Measurements on unstrained Sc2Si2O7 (thortveitite, C2/m) find a refractive index of 1.756 (single crystal, at 589 nm, least principal value). DFT-PBEsol predicts that thortveitite (Sc2Si2O7) [C2/m] (+1% axial strain in the [001] direction) has a frequency of the lowest Γ-point optical mode (negative values denote imaginary frequencies) of 137.2 1/cm, a mean clamped-ion dielectric constant of 3.596 and a zero-frequency electronic refractive index (directional average) of 1.896.

DFT-PBEsol gives Y2GeS [I-42d] (in the unit cell of In2GeS) a frequency of the lowest Γ-point optical mode (negative values denote imaginary frequencies) of -50.09 1/cm.